DFT results

ordered NaCl0.8Br0.2 (space group R-3m) (-1.5% (0001) biaxial strain) was studied in GGA-PBEsol, where its total energy per atom referenced to zero strain equals 1.892 meV atom⁻¹ and its mean in-plane stress (negative in compression) equals -0.685 GPa.

Within Stillinger-Weber (force field), Cd2Zn6S6TeSe (space group Pm) (+1% (100) biaxial strain) is found to have a total energy per atom referenced to zero strain of 2.066 meV atom⁻¹ and a mean in-plane stress (negative in compression) of 1.459 GPa.

Within PET-MAD-S 1.6 (machine-learned potential), Ge3C (space group P3m1) ([1-100]–[0001] shear strain: +3%) is found to have a total energy per atom referenced to zero strain of 2.623 meV atom⁻¹ and a shear stress τ of 1.670 GPa.

TlBiSeTe (space group R3m) (-1% (0001) biaxial strain) was studied in GGA-PBEsol, where its total energy per atom referenced to zero strain equals 1.198 meV atom⁻¹ and its mean in-plane stress (negative in compression) equals -0.608 GPa.

Bi2Se3 (space group Pnma) (-1.5% (010) biaxial strain) was studied in PET-OMat-S+D3(BJ) (machine-learned potential), where its total energy per atom referenced to zero strain equals 2.642 meV atom⁻¹ and its mean in-plane stress (negative in compression) equals -1.066 GPa.

ZnTe (+2% equibiaxial strain in (111), other strain components zero) was studied in bond-order (force field), where its total energy per atom referenced to zero strain equals 8.318 meV atom⁻¹ and its mean in-plane stress (negative in compression) equals 2.262 GPa.

Within GGA-PBE, ordered Ni2In1.5Al1.5 (space group P2/m) (+1.2% strain applied along the [100] axis) (remark: doubtful) is found to have a total energy per atom referenced to zero strain of 1.076 meV atom⁻¹.

Within r²SCAN, SnSi2CGe2 (space group P3m1) (+1% (0001) biaxial strain) is found to have a total energy per atom referenced to zero strain of 2.709 meV atom⁻¹ and a mean in-plane stress (negative in compression) of 2.186 GPa.

PbAl2S4 (space group Cccm) (-2% (001) biaxial strain) was studied in GGA-PBEsol, where its total energy per atom referenced to zero strain equals 6.128 meV atom⁻¹ and its mean in-plane stress (negative in compression) equals -2.166 GPa.

willemite-II Si3N4 (space group I-43d) (-1.5% biaxial strain in the (001) plane, other dimensions held) was studied in MACE-MPA-0 (machine-learned potential), where its total energy per atom referenced to zero strain equals 8.120 meV atom⁻¹ and its mean in-plane stress (negative in compression) equals -9.135 GPa.

Ga2NAs (space group P3m1) ([11-20]–[1-100] shear strain: +4.5%) was studied in MACE-MPA-0 (machine-learned potential), where its total energy per atom referenced to zero strain equals 3.242 meV atom⁻¹ and its shear stress τ equals 1.330 GPa.

Ga2Al2SbAs3 (space group Amm2) (+0.75% strain applied along the [010] axis) was studied in GGA-PBEsol, where its total energy per atom referenced to zero strain equals 0.419 meV atom⁻¹ and its uniaxial tensile stress (negative in compression) equals 0.736 GPa.